Computed values

formula & experimental value & theory & remark & result \\
\hline
PtGe$_2$(101)/InGaO$_3$(10$\bar{1}$0), lattice match 2 & - & r2SCAN+rVV10 & - & minimum atom–atom distance between film and substrate 1.86 Å; interfacial dipole shift 0.269 eV \\
P6/mmm AlB2(10-11) on C2/m Al2O3(100) & - & r2SCAN+rVV10 & this method failed a lab check: work of separation & work of separation per unit area 0.701 J/m^2 \\
PbFI/GeH heterobilayer & - & HSE06 with r2SCAN's spin-orbit shift & - & calculated E$_g$(bottom layer) 1.95 eV; calculated E$_g$(top layer) 2.77 eV \\
body-centered cubic W(110)/SrSi$_6$N$_8$(100) & - & r2SCAN+rVV10 & - & minimum atom–atom distance between film and substrate 2.13 Å; interfacial dipole shift 0.230 eV \\
TiC(100)/Sr$_3$SiO(010) & - & r2SCAN+rVV10 with HSE06 band edges & this method failed a lab check: a barrier's change between two metals on one substrate & n-type Schottky barrier 0.868 eV; p-type Schottky barrier -0.184 eV \\
BL MoO$_2$Br$_2$ & - & r2SCAN+rVV10 & - & separation energy per unit area 0.221 J/m^2; shear stiffness per unit area 14.0 GPa/nm; interlayer gap between outermost atomic planes 2.67 Å \\
Fm-3m TaN(100) on Cc Cu2GeSe3(010) & - & r2SCAN+rVV10 & - & minimum atom–atom distance between film and substrate 2.64 Å; interfacial dipole shift -1.87 eV \\
InAs/GaSb on GaSb(001) & the interface of GaSb with InAs: conduction band offset 0.88 eV (in size), valence band offset 0.51 eV (GaSb's edge is the higher, (001) face) & HSE06 + spin-orbit coupling & - & CBO (second layer relative to the first layer) 0.881 eV; VBO (first layer relative to the second layer) -0.555 eV; calculated E$_g$(first layer) 0.263 eV; calculated E$_g$(second layer) 0.589 eV \\
Na(110)/SrCaSi(100) & - & r2SCAN+rVV10 & this method failed a lab check: work of separation & work of separation per unit area 0.612 J/m^2 \\
Bi$_{12}$GeO$_{20}$(100)/ferroelectric orthorhombic HfO$_2$(100) heterointerface, lattice match 2 & - & r2SCAN+rVV10 with HSE06 band edges & - & VBO (film relative to the substrate) 1.20 eV; CBO (film relative to the substrate) -1.47 eV \\
ZnTe(100)/BaO(100) & - & r2SCAN+rVV10 & - & work of separation per unit area 0.804 J/m^2; minimum atom–atom distance between film and substrate 1.92 Å; interfacial dipole shift 2.75 eV \\
Zr$_3$O(0001)/tetragonal YSi$_2$(001), lattice match 3 & - & r2SCAN+rVV10 & - & work of separation per unit area 3.82 J/m^2; minimum atom–atom distance between film and substrate 2.58 Å; Φ(film) − Φ(substrate) -0.123 eV \\
WN(0001)/KAlF$_4$(102) & - & r2SCAN+rVV10 & - & minimum atom–atom distance between film and substrate 2.15 Å; interfacial dipole shift 2.00 eV \\
R3c BiFeO3(11-20) on F-43m AlAs(110) & - & r2SCAN+rVV10 & - & work of separation per unit area 2.05 J/m^2; minimum atom–atom distance between film and substrate 1.76 Å; interfacial dipole shift -0.188 eV \\
V(110)/1L ZrSe$_2$ junction & - & r2SCAN+rVV10 & the sheet didn't stay whole & unrelaxed separation energy per unit area 2.39 J/m^2; monolayer–substrate separation 1.98 Å; contact work function 4.97 eV; sheet-induced vacuum level shift -0.0661 eV \\
LaOBr(001) (matlockite structure)/Ag(001) interface & - & r2SCAN+rVV10 & this method failed a lab check: a work of adhesion's change between two substrates & interface separation energy 0.400 J/m^2; work of adhesion W$_{ad}$ (at most 2γ_metal) 0.400 J/m^2; contact angle 134 degrees \\